compound & symmetry & method & maximum thickness-shear electromechanical coupling coefficient k² [%] & max. e31,f (clamped film) [C/m2] & highest piezoelectric harvester figure of merit [GPa] \\
\hline
AlNi$_{2}$SbZr$_{2}$ & I$\bar{4}$2d & r²SCAN & 0.3 & 0.25 & 0.28 \\
O$_{9}$Ru$_{2}$Sr$_{4}$ & P321 & r2SCAN and HSE06 & 0.0 & 0.08 & 0.05 \\
AgInGeS4 & I-4 & r²SCAN & 2.9 & 0.25 & 0.81 \\
sodium fluorotitanate & P321 & r²SCAN & 0.8 & 0.14 & 0.41 \\
Ir$_{2}$NbSb$_{2}$Sc & Pmn2$_{1}$ & r²SCAN & 1.0 & 0.47 & 1.1 \\
ZnS & P3m1 & r²SCAN & 0.5 & 0.14 & 0.25 \\
ScInTe3 & Cmc21 & r2SCAN+rVV10 and r2SCAN & 0.6 & 0.26 & 0.4 \\
AgCuSiTe$_{4}$Zn & I$\bar{4}$ & r2SCAN+rVV10 and r2SCAN & 0.1 & 0.06 & 0 \\